Calculated properties

Task: estimate the PET-MAD-S 1.6 (machine-learned potential) result for NaCuS (P4/nmm) (+1% biaxial strain in the (001) plane).
Answer: energy relative to the unstrained cell 1.054 meV/atom and mean in-plane stress, positive in tension 0.983 GPa

Q: What does r2SCAN+rVV10 give for gamma-GeTe (Pnma) (+1% biaxial strain in the (001) plane)?
A: The energy relative to the unstrained cell is 0.991 meV/atom and the mean in-plane stress, positive in tension is 0.645 GPa.

Q: What does DFT-PBE give for La$_{4}$BiSb$_{3}$ (Pm$\bar{3}$m, cubic) (uniaxial [001] strain of -2.25%, laterally clamped)?
A: The energy relative to the unstrained cell is 6.933 meV/atom and the uniaxial stress, positive in tension is -2.908 GPa.

Q: What does PET-OMat-S (machine-learned potential) give for ScTaN2 (P63/mmc) (+4.5% shear strain between [0001] and [1-100])?
A: The energy relative to the unstrained cell is 13.14 meV/atom and the shear stress is 8.441 GPa.

Task: estimate the MACE-MPA-0 (machine-learned potential) result for L12 La3In (Pm-3m) (-1% biaxial strain in the (110) plane).
Answer: energy relative to the unstrained cell 1.600 meV/atom and mean in-plane stress, positive in tension -0.794 GPa

Task: estimate the SevenNet-l3i5+D3(BJ) (machine-learned potential) result for ScAlN2 (P3m1) (-0.75% uniaxial strain along [0001]).
Answer: energy relative to the unstrained cell 0.240 meV/atom and uniaxial stress, positive in tension -0.814 GPa

Q: What does MACE-MPA-0 (machine-learned potential) give for Sr2ZrTiO6 (Fm-3m) (-2% uniaxial strain along [001])?
A: The energy relative to the unstrained cell is 4.737 meV/atom and the uniaxial stress, positive in tension is -5.803 GPa.

Q: What does DFT-PBEsol give for ordered Ga$_{0.5}$Al$_{0.5}$N (P3m1, trigonal) (uniaxial [0001] strain of +3%, laterally clamped)?
A: The energy relative to the unstrained cell is 11.23 meV/atom and the uniaxial stress, positive in tension is 11.04 GPa.

Q: What does PET-MAD-S 1.6 (machine-learned potential) give for HfZrN2 (P4/nmm) (-1.2% biaxial strain in the (110) plane)?
A: The energy relative to the unstrained cell is 6.103 meV/atom and the mean in-plane stress, positive in tension is -7.123 GPa.

Task: estimate the DFT-PBE result for B$_{3}$Al$_{2}$Sb$_{5}$ (I$\bar{4}$m2, tetragonal) (biaxially strained by -1% in the (001) plane).
Answer: energy relative to the unstrained cell 1.931 meV/atom and mean in-plane stress, positive in tension -1.365 GPa

Q: What does PET-OMAD-S+D3(BJ) (machine-learned potential) give for WMoSe4 (P-3m1) (+4.5% biaxial strain in the (0001) plane, other dimensions held)?
A: The energy relative to the unstrained cell is 56.29 meV/atom and the mean in-plane stress, positive in tension is 9.731 GPa.

Task: estimate the DFT-PBEsol result for Sc$_{2}$LuAlO$_{6}$ (P$\bar{6}$m2, hexagonal) (under uniaxial strain of +3% in the [0001] direction).
Answer: energy relative to the unstrained cell 6.355 meV/atom and uniaxial stress, positive in tension 5.989 GPa